Calculated properties

According to HSE06, ordered Cd0.5Hg0.5Te (space group P3m1) ((0001) plane strained biaxially by +1%) has a calculated band gap of 0.32 eV.
At the PBE level, NiMn2O3 (space group P-3m1) shows a calculated band gap of 0.77 eV.
At the PBEsol level, BaPbZr2O6 (space group I4mm) (on the lattice of BaPbTi2O6) shows a calculated band gap of 3.23 eV.
According to PBE+D3(BJ), ZB InP has a calculated band gap of 0.56 eV. When it is measured, the band gap is 1.35 eV (cubic (-43m)).